DFT results

At the r2SCAN on HSE06 geometries level, a vacancy of Ga in wurtzite GaN (P63mc) (charge 0, spin 3/2, about C3v symmetry, nucleus: Ga with 4 N at 1.95 to 1.96 Å, 3.56 Å from the atom with the most spin, mean of 3 alike) shows a quadrupole coupling eQVzz/h of ⁶⁹Ga of 2.34 MHz and a net spin on the atom (in its Voronoi cell) of -0.001 electrons.
At the r2SCAN on HSE06 geometries level, interstitial N in β-Ga2O3 (C2/m) (charge +2, spin 1/2, about C1 symmetry, nucleus: Ga with 6 O at 1.89 to 2.21 Å, 2.78 Å from the atom with the most spin) shows a quadrupole coupling eQVzz/h of ⁶⁹Ga of 19.4 MHz and a net spin on the atom (in its Voronoi cell) of 0.005 electrons.
According to DD-PBE0 on HSE06 geometries, a Mn-for-Ga substitution (Mn<sub>Ga</sub>) in indium gallium zinc oxide (InGaZnO<sub>4</sub>) (P2/m) (Ga and Zn ordered in rows, charge +1, spin 3/2, about Cs symmetry, nucleus: Ga with 5 O at 1.86 to 2.17 Å, 3.36 Å from the atom with the most spin, mean of 2 alike) has a quadrupole coupling eQVzz/h of ⁶⁹Ga of 10.7 MHz and a net spin on the atom (in its Voronoi cell) of 0.007 electrons.